Calculated properties

stishovite (silica) (No. 136), (110)-oriented surface, 5.9 Å thin film; PBE+D3(BJ); CBM depth below vacuum 3.79 eV; vs experiment: SiO2 (phase not stated): electron affinity 0.9 eV
Ra (Im-3m), (110) surface, 7.2 Å film; r2SCAN meta-GGA; calculated Eg 0.00 eV
Si₅C (No. 187), neutral missing Si atom (site 4 of 5), Si-rich environment, 36 atoms per supercell; LAK (remark: doubtful: it includes the strain energy of another functional's geometry); formation energy 2.61 eV
Sc₂InN₃ (No. 71), (010)-oriented surface, 9.2 Å thin film; r2SCAN+SOC (remark: doubtful: it includes the strain energy of another functional's geometry); E_surf 1.17 J m-2
Ag₂CuIn (No. 156), (112̄0)-oriented surface, 7.4 Å thin film; DFT (PBE); vacuum work function 4.16 eV
PtIr2PdGe2Si2 (Pm); WC (remark: doubtful: it includes the strain energy of another functional's geometry); energy of mixing ΔE_mix (reference states: PtPd₃Ge₂Si₂ and PtIr₃Ge₂Si₂, both in space group Pm) -24.55 meV atom⁻¹
HfTiGe2Si2 (C2); SevenNet-l3i5 (machine-learned potential) (remark: without LO-TO splitting); highest-frequency Γ mode without LO–TO splitting 371 cm-1
SnPbSi₆C₄Ge₄ (No. 6); PW91 (remark: doubtful: it includes the strain energy of another functional's geometry); formation energy 0.41 eV/atom